Formula  Symmetry  Case  Functional  Remark  Result
(110)-oriented orthorhombic Ta3MoSi2 surface  Fmm2, #42  thickness t = 6.5 Å  vdW-DF3-opt2  -  average DOS within approximately ±0.2 eV of the Fermi level 0.665 states/eV per atom
(11-20)-oriented hexagonal Hf4AuGeN2 surface  P-6m2, #187  thickness t = 8.0 Å  N12  -  average DOS within approximately ±0.2 eV of the Fermi level 0.538 states/eV per atom
rhombohedral Y3AlO6  R-3, #148  neutral Al on the Y site (Al_{Y}), 40-atom supercell  HSE12  -  computed max. energy gap near EF 6.313 eV; computed occupied-unoccupied gap 6.313 eV
BaAsF  Cmcm  (001) surface, 10.8 Å film  LDA  -  average DOS within approximately ±0.2 eV of the Fermi level 0.169 states/eV per atom
(110)-oriented tetragonal ZrTi2Fe3 surface  P4/mmm, #123  thickness t = 6.3 Å  r²SCAN  doubtful  average DOS within approximately ±0.2 eV of the Fermi level 0.868 states/eV per atom; spin polarization ratio near the Fermi energy -34.08 %; highest spin moment of any atom 2.475 μB
tetragonal ScZr9Al2  P4/mmm, #123  neutral vacancy on the Zr sublattice (V_{Zr}) (site 4 of 4), 24-atom cell, chemical potentials of the pure elements  GGA-PBEsol  -  defect formation energy 2.3 eV
(100)-oriented tetragonal ZrNi2In5 surface  I4/mmm, #139  thickness t = 10.8 Å  HSE  -  WF 4.2 eV
(010)-oriented monoclinic YSc5P6 surface  C2/m, #12  thickness t = 5.6 Å  GGA-PBEsol  -  WF 4.3 eV
HfZrS2Se2  Cm  sheet, 2 layers  HSE06+D3  -  computed direct band gap 1.497 eV
(110)-oriented orthorhombic TaVWSi6 surface  Fmm2, #42  thickness t = 7.9 Å  r²SCAN+SOC  -  average DOS within approximately ±0.2 eV of the Fermi level 0.450 states/eV per atom
Au4In3Sn3Sb2  Cm  neutral Sb vacancy (site 2 of 2), 36-atom cell, from the pure elements  r²SCAN  doubtful  defect formation energy -0.4 eV
orthorhombic RbBeCl3  Cmc21, #36  -  GGA-PBEsol  -  harmonic average of the effective mass of holes over crystal directions 1.850 m_e
cubic FeIr3  Pm-3m, #221  substitutional Pt impurity at the Ir site (Pt_{Ir}), doped with 16.7% platinum  r²SCAN  -  spin polarization ratio near the Fermi energy 20.52 %; total spin moment ms of the cell 7.824 μB
monoclinic Fe4Pt3Ni  C2/m, #12  substitutional Co impurity at the Pt site (Co_{Pt}) (next to 8 Fe, 2 Ni and 2 Pt), doped with 16.7% cobalt  HSE12s  doubtful: the cells may be in different spin or electronic states, so their differences needn't come from the stated change  average DOS within approximately ±0.4 eV of the Fermi level 0.308 states/eV per atom; spin polarization ratio near the Fermi energy -43.00 %; total spin moment ms of the cell 31.66 μB; highest spin moment of any atom 3.653 μB
trigonal SnP2O6F2  P-3, #147  substitutional As impurity at the P site (As_{P}), 1 in every 6 substituted  DD-r²SCANH  -  computed max. energy gap near EF 8.845 eV; computed occupied-unoccupied gap 8.845 eV
(010)-oriented monoclinic Ag2GeS3 surface  Cc, #9  thickness t = 6.0 Å  rev-vdW-DF2  doubtful: it includes the strain energy of another functional's geometry  surface energy σ 0.5 J/m2